First-principles data

1. MnZn3SeTe3 in Amm2, at 4 GPa: HSE06 maximum local spin moment 4.419 μ_B
2. Hf2GeTiO8 in P-4m2, on the lattice of Hf2ZrTiO8: PBEsol calculated lowest direct bandgap 1.114 eV
3. La2NiSiO6 in P4/mmm: PET-OMat-S (machine-learned potential) single-crystal elastic constant C44 76.75 GPa
4. Mn6IrNiN2 (manganese iridium nickel nitride) in P4/mmm: MACE-MPA-0 (machine-learned potential) Hill-averaged shear modulus G_H 98.04 GPa, Hill Young's modulus E_H 230.3 GPa, single-crystal elastic constant C11 238.3 GPa, single-crystal elastic constant C12 62.34 GPa, single-crystal elastic constant C13 57.45 GPa, single-crystal elastic constant C33 231.3 GPa
5. LaBi3O8 (lanthanum bismuth oxide) in Cm: HSE06@PBE calculated lowest direct bandgap 2.232 eV
6. MgCdZn3O5 (magnesium cadmium zinc oxide) in R3m: SevenNet-l3i5+D3(BJ) (machine-learned potential) (remark: without LO-TO splitting) maximum zone-center phonon frequency (no LO-TO splitting) 598 1/cm
7. rock-salt zirconium monoarsenide, +0.5% biaxial strain in the (001) plane: PW91 density of electronic states g(E) within roughly 0.2 eV on either side of the Fermi level 0.527 states/eV per atom, mean magnitude of the group velocity on the Fermi surface 7.029 10⁵ m/s
8. PtNi2 in P2/m, +0.5% biaxial strain in the (001) plane: PBEsol a-axis length 4.420 Å, b 2.648 Å, c 6.252 Å, crystallographic density D_x 14.19 g/cm³, ⟨d_NN⟩ 2.517 Å, shortest bond length from Ni to its first coordination sphere 2.505 Å
9. CdSb2 (cadmium antimonide) in Pna2_1: PBE+D3(BJ) harmonic mean of the directional hole effective masses 0.364 m_e
10. ordered Cd0.5Hg0.5Te in P3m1, at 2 GPa: PBEsol relative volume variation -4.245 %
11. GeSiO4 in P63, -3% biaxial strain in the (0001) plane, other dimensions held: vdW-DF-cx calculated lowest direct bandgap 4.376 eV
12. LiCuInS3 in Imm2: PBEsol volume per atom 19 Å^3/atom
13. Hf-Co-Ga compound HfCoGa5 in P4/mmm, +1% biaxial strain in the (001) plane: PBE a-axis length 4.195 Å, c 6.583 Å, crystallographic density D_x 8.399 g/cm³, ⟨d_NN⟩ 2.589 Å, shortest bond length from Co to its first coordination sphere 2.466 Å, maximum first-shell Co–neighbour separation r_max 2.466 Å
14. ordered Mg0.75Zn0.25O in Imm2: PBEsol calculated band gap E_g 2.4 eV
15. BaLaBiI8 (barium lanthanum bismuth iodide) in C2: MACE-MPA-0 (machine-learned potential) volume per atom 41 Å^3/atom
16. SrCaPI in Pmm2: PBEsol (remark: doubtful) average high-frequency dielectric constant 4.838, directionally averaged long-wavelength refractive index 2.200